{"compound": "gaseous SO(OH)⁻", "system": "singlet, anion of: hydroxooxosulfur", "method": "ωB97X-D3(BJ)", "ZPE [eV]": 0.452}
{"compound": "gaseous Sn(OH)2⁻", "system": "doublet, anion of: dihydroxotin", "method": "ωB97X-D3(BJ)", "ZPE [eV]": 0.662, "highest vibrational frequency in the harmonic approximation [cm⁻¹]": 3872}
{"compound": "gaseous Ru(CO)2(PMe3)", "system": "name: dicarbonyl(trimethylphosphine)ruthenium", "method": "ωB97X-D3(BJ)", "ZPE [eV]": 3.597}
{"compound": "gaseous Ru(OMe)2", "system": "name: dimethoxoruthenium", "method": "ωB97X-D3(BJ)", "ZPE [eV]": 2.238}